Calculated properties

[TPSS] GeSi3O8 (No. 149), P312 order with 38% unlike pairs (remark: doubtful: it includes the strain energy of another functional's geometry): ΔE relative to the P3 configuration = -0.641 meV per atom